Calculated properties

r²SCAN-D4//ωB97X-D3(BJ) run on gas-phase ligand exchange Rh(hfac)(CO)2 + SiH2Cl2 → RhH(CO)2 + SiHCl2OC(CF3)(CHC(CF3)(O)), hfac: hexafluoroacetylacetonate (remark: not checked against measurements; the saddle lies below the separated products) finished: 298 K activation enthalpy for the singlet channel measured from the separated-reactant asymptote = 80.9 kJ/mol
HSE06 run on rutile germanium(IV) oxide, interstitial tantalum (Ta_i) diffusion, path: the lowest for long-range travel along one line, charge +3 (remark: a rival form or path lies close; not checked against measurements) finished: ΔVm (> 0 if the migration barrier rises under compression) = -3.2 Å³, strain derivative of the migration barrier for biaxial strain in the (001) plane (tensile positive) = 38 meV/%, lower limit over orientations of the slope of hopping barrier versus tensile strain, uniaxial loading along [100] = -51 meV/%, maximum strain derivative of the migration barrier over orientations, uniaxial stress along [100] (tensile strain positive) = 72 meV/%
r2SCAN run on metallic silver (Ag) (No. 225), substitutional rhodium atom (remark: not checked against measurements) finished: E_sol(Rh) vs. bulk Rh = 0.58 eV
r²SCAN+rVV10 run on Y substitution at W paired with a neighbouring H adatom, free-standing 2D 2H-WS2 finished: q at EF = E_VBM + Eg/2 = -1 e
HSE06 on r²SCAN geometries run on amorphous In-Ga oxide (In:Ga = 1:5), O atom (bonded to 1 In and 2 Ga; 2.48 Å from the defect) at interstitial H (charge -1; as a hydroxyl; nearest metals Ga at 2.3 Å, Ga at 2.5 Å, Ga at 2.6 Å, Ga at 2.7 Å and Ga at 2.7 Å) (remark: such values missed their lab check; a learned potential made the glass; metals trap two of the electrons, and in HSE06 such forms are almost never as stable as charge +1; includes a lasting rearrangement of the glass) finished: ¹⁷O C_Q = 5.81 MHz
PBE0-D3(BJ)/SMD//B3LYP-D4 run on aqueous cleavage of the Si-H bond of SiH-H at an edge of a ten-atom, H-capped silicon cage mimicking a (100) face, by NH2O⁻, plus 3 explicit H2O, etchant conc. 1 M, proceeding associatively (remark: this method missed its lab check) finished: G(reactant complex) − G(separated reactants) at 25 °C = 25.1 kJ/mol, free energy of the adduct intermediate relative to the isolated reactants at 25 °C = 6.4 kJ/mol, free energy of the second transition state (Si–H bond breaking and hydrogen transfer) with respect to the isolated reactants at 25 °C = 65.8 kJ/mol, Gibbs energy ΔG of the post-reactive complex relative to the reactants at infinite separation (25 °C) = -42.0 kJ/mol
a mean-field microkinetic model on r²SCAN+rVV10//rev-vdW-DF2 (worse than guessing on published processes) run on thermal ALD process for Al3Ta with TaF5 as the first precursor and Al(CH3)3 as the second reactant on Al-terminated Al3Ta(110), doses: 10 Pa for 2 s then 100 Pa for 10 s, with 5 s purges (remark: this model missed its lab check; saturation is unsure, as dense layers rebuild the surface; the cycles deposit an excess of the co-reactant's metal, off the film's composition, with solid C favoured; the amount may depend on the film's assumed reach; the co-reactant alone keeps depositing its own metal; not yet steady) finished: net Al gain per ALD cycle at a substrate temperature of 400 °C = 44 atoms/nm²
PBEsol on r²SCAN geometries run on Ag at an Mo site in a-Mo2C, sample mean, one value per site (remark: not checked against measurements; a learned potential made the glass; sites were chosen for an easy hop of the host's atom) finished: binding energy to a neighboring Mo vacancy (positive = attractive) = 0.40 eV
r²SCAN on HSE06 geometries run on anatase TiO2 (I41/amd), Y on Ti's site next to Y on Ti's site, charge -1, spin 1/2, about C1 symmetry, nucleus: Y with 6 O at 2.09 to 2.37 Å, part of the defect, 2.37 Å from the atom with the most spin (remark: the isotropic part lacks core polarization) finished: isotropic HFCC of ⁸⁹Y = 4.42 MHz, anisotropic ⁸⁹Y hyperfine parameter b (A∥ = a + 2b) = -0.41 MHz
r²SCAN+rVV10 on r²SCAN geometries run on Si(100)-2×1 fully covered by Br-Si-Si-Br dimers, one impact of a neutral 35 eV Ar atom, θin = 0°, aimed 0.1 Å from the topmost atom, here Br, along a line 0.10 Å from Br 2.1 Å above the top and 0.70 Å from Si in the top level, surface at 0 K (remark: not checked against measurements; one trajectory, not a mean) finished: permanent energy change of the relaxed substrate and any sputtered or scattered species at rest, referenced to the unbombarded substrate and free projectile = 1.60 eV
r2SCAN run on Pt on Zr's site in amorphous Ni50Zr50, mean over sites (remark: not checked against measurements; a learned potential made the glass; only 2 sites gave a value) finished: E_sub (vs. bulk Pt and bulk Zr) = -1.29 eV
PBEsol run on P diffusion in bulk hcp Ru (remark: the same calculation in r2SCAN missed its lab check) finished: energy difference between substitutional P and the most stable state of P there = 0.00 eV, energy of the P–vacancy complex on Ru sites above the most stable P configuration there = 2.54 eV, relative energy of the P interstitial or interstitialcy, referenced to the most stable P state there = 3.37 eV
DLPNO-CCSD(T)/CBS//B3LYP-D4 plus ωB97M-V/SMD solvation run on Ga–As bond cleavage in Ga(OH)2(H2O)-AsH2 (a cluster model of GaAs) by HCl in aqueous solution, reactants plus 3 explicit H2O, preformed etchant complex conc. 1 M, incoming group attaches to the metal first (remark: this method missed its lab check; the metal has fewer neighbors than in many solids, so may react far more easily than its film; the metal may hold too few waters; ωB97M-V's barriers on metals are below measured ones) finished: activation free energy at 25 °C (largest rise from the reactants or any earlier minimum) = 87.1 kJ/mol, log10 of the pseudo-first-order Eyring rate constant per bond in s⁻¹ at 25 °C and 1 mol/L preassociated etchant = -2.5
HSE06 run on wurtzite gallium mononitride, complex formed by cadmium on the gallium site and beryllium on the gallium site, most favourable atomic arrangement for each defect charge (remark: not checked against measurements) finished: lowest principal value of the elastic dipole tensor for q = -1, EF = E_VBM (positive = expansive) = -1.2 eV, elastic dipole tensor, middle principal component, q = -1, EF at VBM, positive if the defect expands the lattice = 2.0 eV, highest principal component of the elastic dipole tensor, P_max (charge state -1, Fermi level at the valence band maximum, positive for expansion of the host) = 4.5 eV
HISS run on O interstitial defect in amorphous InGaZnO4, cooling rate = 270 K/ps, site-averaged value (remark: a learned potential made the glass; not checked against measurements; it may sooner change its charge at some sites; a lower hop is often missed) finished: lowest single-hop barrier (charge -2, the spare oxide ion moves on) = 0.87 eV
rev-vdW-DF2 run on adsorbed diethylzinc on clean RuO2(110), molecular adsorption, coverage 0.85 nm⁻² (remark: the same calculation in r2SCAN+rVV10 missed its lab check; at best metastable, as a reacted form is lower in r2SCAN+rVV10) finished: adsorbate binding energy Eb (more negative = stronger binding) = -1.40 eV
r²SCAN+rVV10 run on (0001)-oriented beta-Si3N4 with surface concentrations of 6.0 NH2/nm2 and 6.0 NH/nm2, reaction N-H* + Al(NMe2)3 → N-Al(NMe2)2* + HNMe2 (first ligand exchange), 1.50 nm² supercell finished: TS bond length of the new H-N bond = 1.36 Å, TS bond length of the new Al-N bond = 1.95 Å, saddle-point distance R(N···H) of the bond broken in the reaction = 1.30 Å, saddle-point distance R(Al···N) of the bond broken in the reaction = 1.95 Å, transition-state ν_imag (lower bound) = 1285 cm^-1
HSE06 run on an Al vacancy near the interface of Si3N4 on the polar faces of Al0.25Ga0.75N, 5.8 Å into the Al0.25Ga0.75N from interface 1, the metal face, (0001), of Al0.25Ga0.75N against Si3N4, at a site bonded to 4 N (remark: one site in one model) finished: total spin magnetization in charge state -2 = 1 Bohr magnetons, d_min(N–N) across the vacancy, q = -2 = 3.50 Å, Hirshfeld spin population of the most spin-polarized atom, N, charge state -2 = 0.75 Bohr magnetons
r²SCAN on HSE06 geometries run on ordered Hf0.5Zr0.5O2 (No. 7), complex formed by tungsten on the hafnium site and silicon on the hafnium site, polar orthorhombic phase, Hf and Zr in alternate (001) planes, charge -1, spin 3/2, about C1 symmetry, nucleus: Hf with 7 O at 2.04 to 2.31 Å, 3.44 Å from the atom with the most spin finished: integrated spin magnetization in the atom's Voronoi volume = 0.008 electrons
transition-state theory on RPBE with PBEsol's prefactor run on single Al adatom at a close-packed step on the Ta(110) surface (remark: the same calculation in r2SCAN+rVV10 missed its lab check on barriers) finished: per-path rate constant for adatom hopping on the terrace at 25 °C = 3.7e+06 s⁻¹, per-path rate constant for adatom hopping on the terrace at 100 °C = 6.2e+07 s⁻¹, per-path rate constant for adatom hopping on the terrace at 250 °C = 1.5e+09 s⁻¹, per-path rate constant for adatom hopping on the terrace at 400 °C = 9.1e+09 s⁻¹
HSE06 on r²SCAN geometries run on non-crystalline In–Ga–Zn oxide with [In]:[Ga]:[Zn] = 1:3:6, Zn atom (bonded to 3 O; to 4 O without the defect; 2.99 Å from the defect) at an O vacancy holding two H (charge +2; as one H on metal and a hydroxyl; the missing O was bonded to 3 In and 1 Zn; nearest metals In at 2.2 Å, In at 2.4 Å, Zn at 2.5 Å, In at 3.1 Å and In at 3.2 Å) (remark: such values missed their lab check; a learned potential made the glass) finished: nuclear quadrupole coupling constant C_Q of ⁶⁷Zn = 53.2 MHz
optB88-vdW//rev-vdW-DF2 run on reaction Ir(hfac)(CO)2* → Ir(hfac)(CO)* + CO* on Ir(111) precovered with 5.6 NH per nm², 1.61 nm² cell, hfac: hexafluoroacetylacetonate (remark: the same calculation in rev-vdW-DF2 missed its lab check on clean surfaces' barriers; the layer has a lower arrangement that the search missed; the barrier may be too high, as the path starts above the reactants' lowest state; counts from the reactant's rearranged layer; the top may be too high, as its layer is in a higher form than the reactant's; the search may have missed a lower arrangement of the layer) finished: saddle-point energy with respect to the gaseous reactant = -2.04 eV, difference in gas-referenced transition-state energy between the covered and clean surfaces (covered − clean) = 0.51 eV
LC-ωPBE-D3(BJ)/SMD//B3LYP-D4 run on oxidation of the Si–Ge bond in Si(GeH3)3-GeH3 (a cluster model of SiGe) by aqueous H2O2 in the presence of HF, 1 mol dm⁻³ preassociated etchant, 3 further water molecules treated explicitly, oxidation in one elementary step (remark: this method missed its lab check) finished: G(reactant complex) − G(separated reactants) at 25 °C = 21.2 kJ/mol, ΔGTS relative to separated reactants, Si-O formation, Ge-O formation, Si-Ge scission, O-O scission and transfer of 4 H, 25 °C = 172.2 kJ/mol, Gibbs energy ΔG of the post-reactive complex relative to the reactants at infinite separation (25 °C) = -386.5 kJ/mol
HSE06 run on cubic yttrium sesquioxide (No. 206), cobalt on the yttrium site, yttrium site having 6 oxygen neighbours, mean distance 2.28 Å, excess of spin-up over spin-down worth 3 μB at charge +1 and 4 μB at charge 0, charge +1 relaxed to a metastable form (remark: the same atoms are lower as another defect; such energies were too low in their lab check) finished: vertical emission energy for radiative electron capture at charge state +1 = 3.75 eV
r²SCAN ΔSCF on r²SCAN+rVV10 geometries run on hydroxylated wurtzite ZnO(10-10) (OH_t 3.0 nm⁻², OH_br 3.0 nm⁻², H2O 3.0 nm⁻²), C atom (in C5H7O2; bonded to H and 2 C) of reacted acetylacetone (enol) (split into C5H7O2 (on Zn) and H (on O)), surface concentration Γ = 0.75 nm⁻² (remark: other products may be lower) finished: C 1s binding energy (referenced to the vacuum level of the adsorbate-free surface, calibrated to one measured line) = 288.91 eV
HSE06 run on vacant N site close to the coherent, pseudomorphic Al0.5Ga0.5N/GaN(0001) interface, in Al0.5Ga0.5N, 3.5 Å from interface 1 (GaN (0001), Ga face, against Al0.5Ga0.5N), 2 Al + 2 Ga neighbours (remark: one site in one model) finished: total spin magnetization in charge state +3 = 0.00 Bohr magnetons, d_min(Ga–Ga) across the vacancy, q = +3 = 3.88 Å
r2SCAN run on gold dialuminide (AuAl2) (No. 225), calcium on the aluminum site finished: q_Bader(Ca) = 1.32 e, Ca site moment, m(Ca) = 0 Bohr magnetons, V_rel = 16.0 Å³, shortest calcium-gold distance = 2.76 Å, shortest calcium-aluminum distance = 3.10 Å
DD-RSH-CAM run on trigonal lithium metaniobate, iridium on the lithium site finished: minimum Ir–O interatomic distance in charge state +6 = 1.82 Å, displacement of Ir from the lattice site in charge state +6 = 0.30 Å, minimum Ir–O interatomic distance in charge state +5 = 1.87 Å, displacement of Ir from the lattice site in charge state +5 = 0.22 Å, minimum Ir–O interatomic distance in charge state +4 = 1.85 Å, displacement of Ir from the lattice site in charge state +4 = 0.25 Å
r²SCAN+rVV10//rev-vdW-DF2 run on surface reaction SiCl4* → SiCl3* + Cl* over CoSi(100) (Co/Si termination) at a Me-amd coverage of 3.2 per nm², 1.56 nm² cell, Me-amd: N,N'-dimethylacetamidinate (remark: the same calculation in rev-vdW-DF2 missed its lab check on clean surfaces' barriers; the layer has a lower arrangement that the search missed; the barrier may be too low, as DFT didn't follow the whole path; a lower path may have been missed; any barrier to entering the layer is left out; the slab's lower magnetic state isn't used) finished: saddle-point energy with respect to the gaseous reactant = 0.03 eV
PBEsol run on β-gallium sesquioxide, selenium on the oxygen site, threefold-coordinated O site with two octahedral Ga neighbors, charge state +2, Se relaxed off-site finished: interatomic distance from Se to its 3rd nearest Ga among the neighbours of Se and of its original site = 2.68 Å, longitudinal spring constant between selenium and its 3rd nearest gallium atom among the neighbors of its relaxed and initial positions = 2.3 eV/Å²
HSE06 on r²SCAN geometries run on an extra Ru atom in amorphous CaMgSi2O6, charge 0, mean over cells (remark: not checked against measurements; a learned potential made the glass) finished: Em for migration 10 Å away from the lowest-energy site = 2.46 eV
binary-encounter-Bethe (BEB) theory on G0W0 levels//ωB97X-D3(BJ) run on gaseous Hf(NEt2)2, name: bis(diethylamido)hafnium (remark: not checked against measurements) finished: σ_max (total electron-impact ionization) = 35.7 Å², electron ionization (EI) cross-section peak energy = 68 eV